The band of the O-C stretch of CH3 bonded to O (the 2nd highest in wavenumber of 3 such; one mode per cell) at the reacting site before the step O-Hf(OMe)3* + H2S → O-Hf(OMe)2(SH)* + MeOH (earlier: Hf(OMe)4 monomer binds at O-H and loses OMe as MeOH) on alpha-cristobalite SiO2 (101) surface carrying 4.9 × 10¹⁴ single silanols/cm² (1.6 nm² surface cell) was studied in GGA-PBEsol, where its mean length of the stretching bonds equals 1.413 Å.